hybrid DFT (HSE06) gives a Na dopant on an Al site in zinc-blende AlP (in the q = -2 charge state) (remark: its small supercell probably lowers the symmetry) a Na-P bond length (4 nearest P atoms) of 2.57 Å and a Na–P bond-stretching force constant (4 nearest P neighbours) of 4.1 eV/Å².